Calculated properties

We ran PBEsol on the (31-1) facet of Ta2Cr2C3 (C2/m) (spin-paired calculation) and found that its γ_surf is 2.2 J/m^2.
We ran PBEsol, for the best-conducting or the mean polarisation on Sr2SnBi2 (Immm) (wavelength: 1550, thickness: 10) and found that its energy of the lowest-lying plasmon mode for the most conducting or the mean polarization is 10.61 eV.
We ran r²SCAN on NiRh2Te2 (Ibam) and found that its G-modulus is 57 GPa and its E is 151 GPa.
When the (011) facet of Sr3Ga8 (Immm) is calculated with r²SCAN, the electron work function is 2.8 eV.
We ran vdW-DF2 on C6H2F4 (P21/c) and found that its net magnetization is 0.0 Bohr magnetons per atom.
We ran Boltzmann equation in r2SCAN+rVV10 on Ba2YInSe5 (Cmc21) and found that its Wigner coherence term as a fraction of the total lattice thermal conductivity at 300 K (r2SCAN, Boltzmann transport) is 8.24 %, its ratio of maximum to minimum directional lattice thermal conductivity at 300 K from the Boltzmann transport equation with the r2SCAN functional is 2.96, its lowest principal lattice thermal conductivity at 300 K from the phonon Boltzmann equation with r2SCAN force constants is 0.99 W/(m·K), its mean relative phonon linewidth at 300 K (BTE, r2SCAN) is 1.46 %, its Tr(κL)/3 at 300 K from DFT (r2SCAN) and the Boltzmann transport equation is 1.74 W/(m·K) and its average lattice thermal conductivity at 300 K for a grain size of 20 nm (r2SCAN+rVV10) is 0.916 W/(m·K).
We ran r²SCAN on Ga3SiCN3 (Pm) and found that its K0 is 188 GPa.
When Ti3SnN2 (P63/mmc) is calculated with r²SCAN, the volume is 13 A^3/atom.
We ran r2SCAN+U on Ni34Zr3O40 (I4/mmm) and found that its Debye-averaged speed of sound is 4.26 km s⁻¹, its maximum sound velocity over all directions is 7.15 km s⁻¹, its slowest speed of sound in any crystal direction is 3.66 km s⁻¹, its acoustic impedance Z (polycrystal) is 44.6 MRayl and its κ_min (Cahill, 300 K) is 1.40 W/(m·K).
When wolframite-type MnMoO4 (P2/c) (temperature: 300) is calculated with Boltzmann equation in PET-OMat, on a structure that the potential relaxed and DFT didn't (remark: without scattering by spins), the isotropic average of the lattice thermal conductivity κl at 300 K from MLP-based BTE calculations is 4.01 W/(m·K), the κL along the highest-κL direction (BTE, MLIP, 300 K) is 6.03 W/(m·K), the smallest principal value of the MLIP-based BTE lattice thermal conductivity tensor at 300 K is 2.40 W/(m·K), the anisotropy factor κ_lat(max)/κ_lat(min) at T = 300 K from the BTE with MLIP force constants is 2.51, the isotopically pure mean κL at 300 K (MLIP, BTE) is 4.03 W/(m·K) and the aa component of the lattice thermal conductivity tensor at 300 K (phonon Boltzmann equation, ML interatomic potential) is 3.60 W/(m·K).
We ran r2SCAN+rVV10 on Pd2AsSe (P-6m2) and found that its K0 is 132 GPa.
We ran r²SCAN on the (211) surface of NbVCr (Imma) and found that its γ_surf is 2.9 J/m^2.
We ran phonons at Γ and the response to a field (r2SCAN+rVV10) on ZrSnO3 (R-3) and found that its static relative permittivity supplied to AMSET is 15.7 and its effective polar optical phonon energy is 71 meV.
When Li5Sr2Al5 (Pmmm) is calculated with r2SCAN+rVV10, the heat of formation is -0.1 eV atom⁻¹.
We ran HSE06 on GeS2 (I-42d) and found that its calculated min. direct gap is 3.85 eV.
When Li3Zn2SbO6 (C2/m) is calculated with r²SCAN, the ρ is 5.32 g/cm^3, the energy relative to the most stable decomposition products is 13 meV atom⁻¹ and the cohesive energy Ec is 4.15 eV atom⁻¹.
We ran harmonic phonons in HSE06 (with PBEsol+U's Born charges) on CaLaCrVO6 (Pc) and found that its average phonon frequency (HSE06) is 350 cm-1, its HSE06 zero-point energy is 65.2 meV atom⁻¹, its phonon ω_min over cell-doubling q (HSE06, < 0 if imaginary) is 78 cm-1, its upper limit of the phonon spectrum calculated with HSE06 is 789 cm-1, its 1D u_rms (V, 0 K, HSE06) is 0.0359 Å and its V mean force constant ⟨F⟩ from HSE06 is 367 N/m.
When the (2-1-13) facet of Mg8Au6Al (R-3) is calculated with r²SCAN, the electron work function is 3.7 eV.
When Hf2Zr2C3O (C2/m) is calculated with r²SCAN, the G-modulus is 171 GPa and the E is 412 GPa.
We ran r2SCAN+DMFT at 600 K with no U on the anions on Ti5N4 (I4/m) (double counting: following, bands: r2scan, kelvin: 600, wavelength: 633) and found that its energy gap of the paramagnetic phase in the DMFT optical-response calculation is 0.0 eV, its DMFT-calculated reflectivity R at λ = 633 nm is 69 %, its optical absorption coefficient α at λ = 633 nm (DMFT) is 81.5 per μm, its conductivity spectral weight from 0 to 0.5 eV in DMFT, normalised to its band-theory value is 97 %, its DMFT-calculated solar-weighted absorptance of the optically smooth metal is 36 % and its DMFT luminous transmittance of a 10 nm thick film is 30.4 %.
When LaYO2(O2) (Cm) is calculated with r²SCAN, the volume is 14 A^3/atom.
When the (131) facet of NdNiSi2 (Cmcm) (spin-paired calculation) is calculated with r²SCAN, the γ_surf is 1.4 J/m^2.
When HfMoN2 (P63/mmc) is calculated with r²SCAN, the net magnetization is 0.0 Bohr magnetons per atom.
When SmPdIn (P-62m) is calculated with r²SCAN, the ρ is 9.13 g/cm^3, the energy relative to the most stable decomposition products is -41 meV atom⁻¹ and the total density of states (TDOS) at EF is 0.88 per eV per atom.
We ran r2SCAN+rVV10, with independent particles on ScCuIn2 (Cmcm) and found that its optical constant k of the film at 365 nm is 3.23 and its refractive index n of the film at 365 nm is 2.76.
We ran HSE06+D3 on GeAs2S4 (R-3m) and found that its net magnetization is 0.0 Bohr magnetons per atom.
We ran r²SCAN on NaGeIO6 (P312) and found that its G-modulus is 40 GPa and its E is 102 GPa.
When La3CS2 (Fddd) is calculated with r²SCAN, the volume is 24 A^3/atom.
When DyInO3 (P63cm) is calculated with HSE06 (remark: 4f levels left out), the calculated min. direct gap is 3.81 eV and the calculated Eg (with SOC) is 3.54 eV.
When double perovskite La2MgTiO6 is calculated with r2SCAN, of the electrons alone, at long wavelengths, the optical birefringence is 0.033 and the refractive index n is 2.193.
We ran r2SCAN+U on CuMn2O6 (P-31m) and found that its heat of formation is -1.3 eV atom⁻¹.
When MgO (Fm-3m) is measured, the band gap is 7.6 eV. We ran HSE06 on MgO and found that its calculated min. direct gap is 6.61 eV.